Calculated properties

* magnesium fluoride (MgF2) (P2/m), temperature: 800: PET-MAD maximum minus minimum axial CTE (300–800 K, uMLIP MD) 58.9 10⁻⁶/K